| crystal | space group | case | theory | remark | computed band gap [eV] |
|---|---|---|---|---|---|
| Ta2CN | P-3m1 | - | hybrid DFT (HSE06) | - | 0.00 |
| AlGa4P3As2 | R3m | biaxial ε∥ = -1.5%, (10-10) plane | DFT (r2SCAN) | - | 1.50 |
| Tl2BaSe4 | Cccm | - | TM | - | 1.20 |
| Al2In3Sb2As3 | R3m | - | OFR2 | - | 0.00 |
| PbRbSbBr5Cl | P1 | - | hybrid DFT (HSE06) | doubtful: the cells may differ in a second way, such as a distortion that only some of them made, so their differences needn't come from the stated change | 3.57 |
| AlIrW6 | Pm-3 | - | DFT (r2SCAN) | - | 0.00 |
| Zn3MgNa2Rb2As4 | Fmm2 | - | hybrid DFT (HSE06) | - | 0.88 |
| LiTaSe3 | R3c | - | hybrid DFT (HSE06) | doubtful: the cells may differ in a second way, such as a distortion that only some of them made, so their differences needn't come from the stated change | 1.29 |
| NbCu3S2Te2 | Cmm2 | with the lattice vectors of Cu3VS2Te2 | DFT (r2SCAN) | - | 1.14 |
| Hf3S4Se2 | P3m1 | - | HISS+SOC | - | 1.56 |
| BeZn2Te3 | P3m1 | at 1 GPa | HSEsol | - | 2.60 |
| Y2IrSi | Amm2 | +2% uniaxial strain along [001] | hybrid DFT (HSE06) | - | 0.00 |